Computed values

Ba2GaScTe5 (space group Cmc21, orthorhombic) was studied in r2SCAN+SOC, where its energy separation of the spin-split valence bands equals 2 meV, its coefficient α of the SOC-induced valence-band spin splitting equals 0.17 eV Å, its magnitude of the conduction-band spin splitting equals 14 meV and its linear spin-splitting coefficient of the conduction band equals 0.65 eV Å.
Within r2SCAN+SOC, AsCsCuNa (space group P21/m, monoclinic) is found to have an energy separation of the spin-split valence bands of 0.00 meV, a coefficient α of the SOC-induced valence-band spin splitting of 0.00 eV Å, a magnitude of the conduction-band spin splitting of 0.00 meV and a linear spin-splitting coefficient of the conduction band of 0.00 eV Å.
Within r2SCAN+SOC, K2SnAs2 (space group Ibam) is found to have an energy separation of the spin-split valence bands of 0.00 meV, a coefficient α of the SOC-induced valence-band spin splitting of 0.00 eV Å, a magnitude of the conduction-band spin splitting of 0.00 meV and a linear spin-splitting coefficient of the conduction band of 0.00 eV Å.
Within r2SCAN+SOC, CaO6Rb2Se2 (space group R-3m, rhombohedral) is found to have an energy separation of the spin-split valence bands of 0.00 meV, a coefficient α of the SOC-induced valence-band spin splitting of 0.00 eV Å, a magnitude of the conduction-band spin splitting of 0.00 meV and a linear spin-splitting coefficient of the conduction band of 0.00 eV Å.
Within r2SCAN+SOC, In2O6TlY (space group R3, rhombohedral) is found to have an energy separation of the spin-split valence bands of 17 meV, a magnitude of the conduction-band spin splitting of 0.00 meV and a linear spin-splitting coefficient of the conduction band of 0.05 eV Å.
SrInAlF6 (space group P312) was studied in r2SCAN+SOC, where its energy separation of the spin-split valence bands equals 2 meV, its magnitude of the conduction-band spin splitting equals 5 meV and its linear spin-splitting coefficient of the conduction band equals 0.12 eV Å.
Within r2SCAN+SOC, C14H10O2N4 (space group P-1, triclinic) is found to have an energy separation of the spin-split valence bands of 0.00 meV, a coefficient α of the SOC-induced valence-band spin splitting of 0.00 eV Å, a magnitude of the conduction-band spin splitting of 0.00 meV and a linear spin-splitting coefficient of the conduction band of 0.00 eV Å.
HfS4Sn (space group C2/m, monoclinic) was studied in r2SCAN+SOC, where its energy separation of the spin-split valence bands equals 0.00 meV, its coefficient α of the SOC-induced valence-band spin splitting equals 0.00 eV Å, its magnitude of the conduction-band spin splitting equals 0.00 meV and its linear spin-splitting coefficient of the conduction band equals 0.00 eV Å.
Sr8Ga16S31 (space group P1) was studied in r2SCAN+SOC, where its energy separation of the spin-split valence bands equals 1 meV and its magnitude of the conduction-band spin splitting equals 0.00 meV.
B2S4Sr (space group I4/m, tetragonal) was studied in r2SCAN+SOC, where its energy separation of the spin-split valence bands equals 0.00 meV, its coefficient α of the SOC-induced valence-band spin splitting equals 0.00 eV Å, its magnitude of the conduction-band spin splitting equals 0.00 meV and its linear spin-splitting coefficient of the conduction band equals 0.00 eV Å.
Within r2SCAN+SOC, AcCaLiSe3 (space group P21/m, monoclinic) is found to have an energy separation of the spin-split valence bands of 0.00 meV, a coefficient α of the SOC-induced valence-band spin splitting of 0.00 eV Å, a magnitude of the conduction-band spin splitting of 0.00 meV and a linear spin-splitting coefficient of the conduction band of 0.00 eV Å.
Na3Ca2PaSe6 (space group C2/m) was studied in r2SCAN+SOC, where its energy separation of the spin-split valence bands equals 0.00 meV, its coefficient α of the SOC-induced valence-band spin splitting equals 0.00 eV Å, its magnitude of the conduction-band spin splitting equals 0.00 meV and its linear spin-splitting coefficient of the conduction band equals 0.00 eV Å.
Within r2SCAN+SOC, C17H20Br2O (space group P21, monoclinic) is found to have an energy separation of the spin-split valence bands of 0.00 meV and a magnitude of the conduction-band spin splitting of 2 meV.
Within r2SCAN+SOC, Ce2K3NaS6 (space group C2/m, monoclinic) is found to have an energy separation of the spin-split valence bands of 0.00 meV, a coefficient α of the SOC-induced valence-band spin splitting of 0.00 eV Å, a magnitude of the conduction-band spin splitting of 0.00 meV and a linear spin-splitting coefficient of the conduction band of 0.00 eV Å.
Within r2SCAN+SOC, Zr(NH2)2F2 (space group C2/m) is found to have an energy separation of the spin-split valence bands of 0.00 meV, a coefficient α of the SOC-induced valence-band spin splitting of 0.00 eV Å, a magnitude of the conduction-band spin splitting of 0.00 meV and a linear spin-splitting coefficient of the conduction band of 0.00 eV Å.
HfRb2Sc2Te6 (space group C2/m, monoclinic) was studied in r2SCAN+SOC, where its energy separation of the spin-split valence bands equals 0.00 meV, its coefficient α of the SOC-induced valence-band spin splitting equals 0.00 eV Å, its magnitude of the conduction-band spin splitting equals 0.00 meV and its linear spin-splitting coefficient of the conduction band equals 0.00 eV Å.
Within r2SCAN+SOC, C6H9ClN2O2 (space group C2/c, monoclinic) is found to have an energy separation of the spin-split valence bands of 0.00 meV, a coefficient α of the SOC-induced valence-band spin splitting of 0.00 eV Å, a magnitude of the conduction-band spin splitting of 0.00 meV and a linear spin-splitting coefficient of the conduction band of 0.00 eV Å.
LiV2O6H (space group C2/c) was studied in r2SCAN+SOC, where its energy separation of the spin-split valence bands equals 0.00 meV, its coefficient α of the SOC-induced valence-band spin splitting equals 0.00 eV Å, its magnitude of the conduction-band spin splitting equals 0.00 meV and its linear spin-splitting coefficient of the conduction band equals 0.00 eV Å.
chalcopyrite magnesium germanium phosphide was studied in r2SCAN+SOC, where its energy separation of the spin-split valence bands equals 0.00 meV, its magnitude of the conduction-band spin splitting equals 0.00 meV and its linear spin-splitting coefficient of the conduction band equals 0.05 eV Å.
Within r2SCAN+SOC, O2SrTl2 (space group R-3m, rhombohedral) is found to have an energy separation of the spin-split valence bands of 0.00 meV, a coefficient α of the SOC-induced valence-band spin splitting of 0.00 eV Å, a magnitude of the conduction-band spin splitting of 0.00 meV and a linear spin-splitting coefficient of the conduction band of 0.00 eV Å.
Within r2SCAN+SOC, Ba2AsAt (space group R-3m) is found to have an energy separation of the spin-split valence bands of 0.00 meV, a coefficient α of the SOC-induced valence-band spin splitting of 0.00 eV Å, a magnitude of the conduction-band spin splitting of 0.00 meV and a linear spin-splitting coefficient of the conduction band of 0.00 eV Å.
Al3Ba5F19 (space group I4/m, tetragonal) was studied in r2SCAN+SOC, where its energy separation of the spin-split valence bands equals 0.00 meV, its coefficient α of the SOC-induced valence-band spin splitting equals 0.00 eV Å, its magnitude of the conduction-band spin splitting equals 0.00 meV and its linear spin-splitting coefficient of the conduction band equals 0.00 eV Å.
Within r2SCAN+SOC, C11H19ClN2Pd (space group P-1) is found to have an energy separation of the spin-split valence bands of 0.00 meV, a coefficient α of the SOC-induced valence-band spin splitting of 0.00 eV Å, a magnitude of the conduction-band spin splitting of 0.00 meV and a linear spin-splitting coefficient of the conduction band of 0.00 eV Å.
C16H14Cl2O3 (space group P21, monoclinic) was studied in r2SCAN+SOC, where its energy separation of the spin-split valence bands equals 0.00 meV and its magnitude of the conduction-band spin splitting equals 0.00 meV.
sodium aluminum molybdate (space group P-3m1, trigonal) was studied in r2SCAN+SOC, where its energy separation of the spin-split valence bands equals 0.00 meV, its coefficient α of the SOC-induced valence-band spin splitting equals 0.00 eV Å, its magnitude of the conduction-band spin splitting equals 0.00 meV and its linear spin-splitting coefficient of the conduction band equals 0.00 eV Å.
Within r2SCAN+SOC, At2BrTi (space group Amm2, orthorhombic) is found to have an energy separation of the spin-split valence bands of 5 meV and a magnitude of the conduction-band spin splitting of 3 meV.
Ba(BrO3)2 (space group Fdd2) was studied in r2SCAN+SOC, where its energy separation of the spin-split valence bands equals 3 meV and its magnitude of the conduction-band spin splitting equals 31 meV.
C6H17Ag2N3O5S2 (space group P21, monoclinic) was studied in r2SCAN+SOC, where its energy separation of the spin-split valence bands equals 7 meV, its coefficient α of the SOC-induced valence-band spin splitting equals 0.07 eV Å and its magnitude of the conduction-band spin splitting equals 0.00 meV.
Within r2SCAN+SOC, C12H8O2S (space group P21, monoclinic) is found to have an energy separation of the spin-split valence bands of 0.00 meV and a magnitude of the conduction-band spin splitting of 0.00 meV.
InAlSe3 (space group Cmc21) was studied in r2SCAN+SOC, where its energy separation of the spin-split valence bands equals 75 meV, its magnitude of the conduction-band spin splitting equals 0.00 meV and its linear spin-splitting coefficient of the conduction band equals 0.11 eV Å.
Within r2SCAN+SOC, Cl2I2Rb2Sn (space group I4/mmm, tetragonal) is found to have an energy separation of the spin-split valence bands of 0.00 meV, a coefficient α of the SOC-induced valence-band spin splitting of 0.00 eV Å, a magnitude of the conduction-band spin splitting of 0.00 meV and a linear spin-splitting coefficient of the conduction band of 0.00 eV Å.
C2CsLaO6 (space group C2/c, monoclinic) was studied in r2SCAN+SOC, where its energy separation of the spin-split valence bands equals 0.00 meV, its coefficient α of the SOC-induced valence-band spin splitting equals 0.00 eV Å, its magnitude of the conduction-band spin splitting equals 0.00 meV and its linear spin-splitting coefficient of the conduction band equals 0.00 eV Å.